DFT results

## orthorhombic K2MnTe2 in Ibam
r2SCAN+rVV10 results
hole effective mass along c: 2.0 m_0
m*_h,a: 11 m_0
hole effective mass along the b axis: 13 m_0

## monoclinic Sc3Zr2Co2 in C2/m
r2SCAN meta-GGA results
net spin moment: 0.00 μ_B/atom

## monoclinic Sn5Se4 in P2_1/c
r2SCAN with spin–orbit coupling results
SOC-corrected r2SCAN band gap: 0.20 eV

## orthorhombic WFe2B4 in Immm
r2SCAN meta-GGA results
elastic stiffness constant C11: 578 GPa
elastic stiffness constant C12: 158 GPa
elastic stiffness constant C13: 122 GPa
elastic stiffness constant C22: 489 GPa
elastic stiffness constant C23: 147 GPa
elastic stiffness constant C33: 514 GPa

## tetragonal LaZn4 in I4/mmm
r2SCAN meta-GGA results
unscreened intraband plasma energy: 5.17 eV
smallest principal value of unscreened ħω_p: 4.84 eV
ħω of the lowest plasmon: 12.40 eV
localised surface plasmon Q factor (−ε_1/ε_2) for 633 nm light: 0.32
fraction of incident sunlight absorbed by an opaque specimen: 34 %
visible light transmission (VLT) through a 10 nm film: 28 %

## cubic V6FeCo in Pm-3
r2SCAN meta-GGA results
compression modulus: 205 GPa

## tetragonal Ba2Pd4GaSb3 in P-4m2
r2SCAN meta-GGA results
number of 5p electrons per barium atom in filled states: 6.0
barium 5p band centre (filled states only, Fermi level at zero): -13.39 eV
number of 4d electrons per palladium atom in filled states: 9.4
palladium 4d band centre (filled states only, Fermi level at zero): -3.14 eV
number of 4s electrons per gallium atom in filled states: 1.5
gallium 4s band centre (filled states only, Fermi level at zero): -5.96 eV

## monoclinic La4Bi2SbAs in P2/m
r2SCAN+rVV10 results
mean net atomic charge of La from Bader analysis: 1.59 e
mean net atomic charge of Bi from Bader analysis: -1.52 e
mean net atomic charge of Sb from Bader analysis: -1.61 e
mean net atomic charge of As from Bader analysis: -1.72 e

## tetragonal SrCrRhP2 in I-4m2
r2SCAN meta-GGA results
mean net atomic charge of Sr from Bader analysis: 1.45 e
mean net atomic charge of Cr from Bader analysis: 0.92 e
mean net atomic charge of Rh from Bader analysis: -0.43 e
mean net atomic charge of P from Bader analysis: -0.97 e

## monoclinic NiCo3Se8 in C2/m
r2SCAN+rVV10 results
nickel 3d density of states at the Fermi energy per eV per nickel atom: 0.18
cobalt 3d density of states at the Fermi energy per eV per cobalt atom: 0.60
selenium 4p density of states at the Fermi energy per eV per selenium atom: 0.52

## tetragonal TaMoSb in P4/nmm
r2SCAN+rVV10 results
average QTAIM atomic volume of Ta: 16.0 Å³
average QTAIM atomic volume of Mo: 17.6 Å³
average QTAIM atomic volume of Sb: 25.7 Å³

## orthorhombic BaPd2Ga5 in Immm
r2SCAN meta-GGA results
imaginary dielectric function ε_2 (interband only) at 0.5 eV: 49
imaginary dielectric function ε_2 (interband only) at 0.75 eV: 56
imaginary dielectric function ε_2 (interband only) at 1 eV: 47
imaginary dielectric function ε_2 (interband only) at 1.25 eV: 38
imaginary dielectric function ε_2 (interband only) at 1.5 eV: 31
imaginary dielectric function ε_2 (interband only) at 2 eV: 21